DFT results

compound & symmetry & method & cell volume per atom [A^3/atom] \\
\hline
La$_{4}$P$_{3}$Sb & Pm-3m & PET-MAD-S 1.6 (machine-learned potential) & 29.3 \\
O$_{6}$Pb$_{2}$TiZr & P4/mmm & GGA-PBEsol & 13.2 \\